{"compound": "Nd2Fe15Al2", "space_group": "R-3m", "method": "r2SCAN", "remark": "4f levels left out", "theoretical energy band gap [eV]": 0.00}
{"compound": "Y(NO3)3 (yttrium trinitrate)", "space_group": "R3", "method": "GW (G₀W₀@HSE06)", "theoretical energy band gap [eV]": 8.78}